Simulation summary

HSE06 on r²SCAN geometries gives an O atom (bonded to 2 In and 1 Ga; 3.83 Å from the defect) at an O vacancy (charge +2; the missing O was bonded to 2 In and 1 Zn; nearest metals In at 1.9 Å, In at 2.3 Å, Zn at 2.4 Å, Ga at 3.4 Å and Ga at 3.5 Å) in am-InGaZnO₄ (remark: such values missed their lab check; a learned potential made the glass; includes a lasting rearrangement of the glass) a ¹⁷O quadrupolar coupling constant C_Q of 3.88 MHz.